First-principles data

Crystal	Case	Functional	Remark	Result
organosilicate glass (SiCOH) with one methyl group to each Si (modelled as Si22C22O33H66)	reaction Si-O + NH3 → Si-NH2 + H-O of one molecule with one Si-O bond, at one 1.62 Å bond picked as typical, with the attacked Si bonded to 3 O and 1 C, and the leaving O to 2 Si at an angle of 150° to the bond	r2SCAN+rVV10	this method missed its lab check on reaction energies; the glass is a bond-switching model	net reaction energy E_rxn (reference: molecule in vacuum and empty glass matrix, negative values favorable) 0.30 eV
cyclo[C(CH₂CH₃)(O)CHCHCHCHCH]_ad + O_ad → cyclo[C(CH₂CH₃)(O)CHCCHCHCH]_ad + OH_ad on the (0001) surface of Ru	-	optB88-vdW//rev-vdW-DF2	not checked against measurements	reaction energy at infinite separation of the adsorbed species 1.08 eV
amorphous TiSi2O6	reaction Ti-O + H2O → Ti-OH + H-O of one molecule with one Ti-O bond, at one 1.79 Å bond picked as typical, with the attacked Ti bonded to 4 O, and the leaving O to 1 Si and 1 Ti at an angle of 165° to the bond	PBE0-D3(BJ) on r2SCAN+rVV10 geometries	the same calculation in r2SCAN+rVV10 missed its lab check on reaction energies; a learned potential made the glass; other bonds change too; the search is unsure in glasses with a metal; the attacked bond doesn't fully break; counted from a lower form of the glass	net reaction energy E_rxn (reference: molecule in vacuum and empty glass matrix, negative values favorable) 0.20 eV
otherwise H-covered Si(001)-2×1, with one Sb atom as the first atom's partner in its dimer	reaction Cl* + H* → HCl(g) (recombinative desorption) at neighbouring atoms of two dimers in one row (Si-Cl and Si-H), no H on Sb, 2.36 nm² cell	r2SCAN+rVV10	not checked against measurements	energy of reaction to the separated products 3.19 eV
the reaction CH3NC(CH3)NCH2* + O* → CH3NC(CH3)NCH* + OH* on Rh(111)	-	optB88-vdW//rev-vdW-DF2	not checked against measurements	reaction energy at infinite separation of the adsorbed species 0.33 eV
β-Si₃N₄(0001) with surface group densities of 6.0 nm⁻² (OH) and 6.0 nm⁻² (NH)	reaction N-H* + RuO4 → N-RuO3(OH)*, slab cell with a surface area of 1.50 nm²	optB88-vdW//r2SCAN+rVV10	not checked against measurements; the slab has a lower form	reaction energy with the products still adsorbed, referenced to the separated reactants 1.24 eV
reaction Al(N(CH3)2)(C2H5)* → Al(N(CH3)2)* + C2H5* on Al/Sc-terminated Al3Sc(111)	-	r2SCAN+rVV10//rev-vdW-DF2	this method puts whole depositions too far uphill	reaction energy at infinite separation of the adsorbed species 0.45 eV
amorphous SiBCN (hydrogen content 8 at.%, cell composition Si₂₈B₂₄N₅₄C₈H₁₀)	reaction B-C + H2O → B-OH + H-C of one molecule with one B-C bond, lowest among the bonds of this kind examined	r2SCAN on r2SCAN+rVV10 geometries	the same calculation in r2SCAN+rVV10 missed its lab check on reaction energies; the glass is a bond-switching model; this glass's gap and easiest reactions may be those of defects	net reaction energy E_rxn (reference: molecule in vacuum and empty glass matrix, negative values favorable) -2.33 eV
the reaction SiFI3* → SiI3* + F* on Si-terminated tetragonal WSi2(112)	-	optB88-vdW//rev-vdW-DF2	not checked against measurements	reaction energy at infinite separation of the adsorbed species -1.46 eV
reaction Ti(N(CH3)2)(Cp)* → Ti(N(CH3)2)* + (Cp)* on Al-terminated Al3Ti(110)	-	optB88-vdW//rev-vdW-DF2	this method puts whole depositions too far uphill; the program warned about an electronic state	reaction energy at infinite separation of the adsorbed species 1.54 eV
Si(100)-(2×1), with one F on each dimer atom	etch step (*Si)2(*SiF)Si• + F2(g) → (*Si)2(*SiF)SiF + F(g) (the dangling bond taking F from F2), 1.18 nm² cell	HSE06-D3(BJ)//r2SCAN+rVV10 with a ωB97M-V cluster correction	not checked against measurements; other bonds change too	reaction energy from the separated reactants to the separated products -4.23 eV
reaction MoH2Cp2* + H* → MoH2(Cp)* + CpH* on Si-terminated tetragonal MoSi2(112)	-	rev-vdW-DF2	this method puts whole depositions too far uphill	reaction energy at infinite separation of the adsorbed species -1.67 eV
Ta(CH₃O)₂_ad + H_ad → Ta(CH₃O)_ad + CH₃OH_ad on TaN(10-11) (ε phase, N-terminated)	-	rev-vdW-DF2	this method puts whole depositions too far uphill	reaction energy at infinite separation of the adsorbed species 1.77 eV
loss of one H atom from adsorbed CH₃CHCHC to the surface, forming CH₃CCHC* and H*, on Al-terminated CuAl₂(001) (θ phase)	-	optB88-vdW//rev-vdW-DF2	not checked against measurements; the surface itself rearranges	reaction energy at infinite separation of the adsorbed species 0.40 eV
reaction AlCpCl* → AlCl* + (Cp)* on Al/Ir-terminated IrAl(110)	-	r2SCAN+rVV10//rev-vdW-DF2	this method puts whole depositions too far uphill	reaction energy at infinite separation of the adsorbed species 0.35 eV
conversion of the SiCl₃OC(CH₃)(CHC(CH₃)(O)) adsorbate to acetylacetonate and SiCl₃ adspecies at the Si-terminated (011) face of IrSi (Miller indices for a unit cell with b < a < c)	acac: acetylacetonate	RPBE//rev-vdW-DF2	not checked against measurements; a lower, chelated state may have been missed	reaction energy at infinite separation of the adsorbed species -0.37 eV